Computed values

monoclinic Zr5N2 in C2/c, monoclinic, (112) slab by GGA-PBEsol → WF 3.8 eV
NiV9O15 in P-1, (021) surface by r²SCAN+rVV10 → WF 3.9 eV
monoclinic Sr2PdCu in P2_1/m, monoclinic, (100) slab by r²SCAN+rVV10 → WF 2.2 eV
KCu4Se2 in R-3m, (10-14) surface by r2SCAN meta-GGA → WF 4.2 eV
Pd3Ag4 in R-3m, (10-17) surface by r2SCAN meta-GGA → WF 4.7 eV
cubic LiPd3 in Pm-3m, cubic, (110) slab by r2SCAN meta-GGA → WF 4.5 eV
LuScRu2 in Fm-3m, (311) surface by GGA-PBEsol → WF 3.4 eV
V4AlC3 MAX phase in P6_3/mmc, hexagonal, (10-12) slab by r2SCAN meta-GGA → WF 3.8 eV